Computed values

[ωB97X-D3(BJ)] transition state of the gas-phase protolysis Ti(CH3CH(CH3)O)4 + HCl → Ti(CH3CH(CH3)O)3Cl + CH3CH(CH3)OH, along the singlet reaction coordinate: H-O distance (forming bond) = 1.18 Å, H-O Mayer bond order (forming bond) = 0.44
[ωB97X-D3(BJ)] transition state of the gas-phase silylation Rh(hfac)(CO)2 + SiHCl3 → Rh(SiCl3)(CO)2 + Hhfac, singlet path, step 1 of 2; Hhfac: hexafluoroacetylacetone (enol), hfac: hexafluoroacetylacetonate: H-O distance (bond that the reaction forms) = 2.61 Å, H-O Mayer bond order (bond that the reaction forms) = 0.00
[ωB97X-D3(BJ)] transition state of the gas-phase protolysis MoO2(acac)2 + (CH3)3CNH2 → MoO2((CH3)3CNH)(acac) + Hacac, singlet path; Hacac: acetylacetone (enol), acac: acetylacetonate: H-O distance (forming bond) = 1.05 Å, H-O Mayer bond order (forming bond) = 0.78